DFT-PBEsol gives ordered Mg$_{0.5}$Cd$_{0.25}$Zn$_{0.25}$O (P4mm, No. 99) a theoretical smallest valence-to-conduction band gap at the same k-point of 2.090 eV. DFT-PBEsol predicts that FeNi$_2$O$_4$ (Fd$\bar{3}$m, No. 227) (remark: doubtful) has a density of electronic states g(E) within roughly 0.4 eV on either side of the Fermi level of 0.763 states/eV per atom. DFT-PBE predicts that Fe$_2$PtCo (Pmmm, No. 47) has a volume of 13 Å^3/atom. DFT-PBE gives HfVSi4 (Amm2) a ΔE$_f$ of -0.4 eV per atom. revTPSS predicts that TaSn$_3$Se$_5$Te$_3$ (Pm, No. 6) has a theoretical energy gap of 0.0 eV. PET-MAD-S 1.6 (machine-learned potential) gives ordered AlP$_{0.2}$As$_{0.6}$Sb$_{0.2}$ (Cm, No. 8) (remark: without LO-TO splitting) a highest phonon wavenumber at q = 0 (without LO–TO splitting) of 402 1/cm. DFT-PBE predicts that Y$_3$Sc$_2$AlN$_6$ (P3m1, No. 156) has a volume of 13 Å^3/atom. DFT (LDA) gives Ca$_3$P$_2$ (tricalcium diphosphide) (P$\bar{3}$m1, No. 164) (uniaxial strain ∥ [11$\bar{2}$0]: -2%) an average electron effective mass of 0.71 m0. optB88-vdW gives RuPt (P$\bar{6}$m2, No. 187) (-3% biaxial strain parallel to (11$\bar{2}$0)) a density of electronic states g(E) within roughly 0.2 eV on either side of the Fermi level of 1.326 states/eV per atom, a mean Fermi velocity ⟨v$_F$⟩ of 3.626 10⁵ m/s, an elastic strain energy of 31.33 meV per atom and an average in-plane stress (tensile positive) of -10.40 GPa. DFT-PBE gives Ga$_2$S$_3$ (digallium trisulfide) (R$\bar{3}$c, No. 167) (keeping the In$_2$S$_3$ lattice) (remark: doubtful) a density of electronic states g(E) within roughly 0.2 eV on either side of the Fermi level of 0.025 states/eV per atom. Experiment gives HfO2 (phase not stated) at ambient pressure a density of 10.2 g/cm³. DFT-PBE gives t-hafnium dioxide (at p = 2 GPa) a lattice parameter along the a axis of 3.579 Å, a lattice parameter c of 5.199 Å, a mass density of 10.50 g cm⁻³, an average nearest-neighbor distance of 2.063 Å and a mean bond length between the Hf site and its 4 nearest neighbours of 2.063 Å. DFT-r2SCAN gives Ba$_2$BiSbO$_6$ (R$\bar{3}$, No. 148) (remark: doubtful: the cell is unstable against strain in DFT) an elastic stiffness c11 of 155.6 GPa, an elastic stiffness c12 of 158.5 GPa, an elastic stiffness c13 of 92.72 GPa, an elastic stiffness c33 of 194.9 GPa and an elastic stiffness c44 of 20.09 GPa.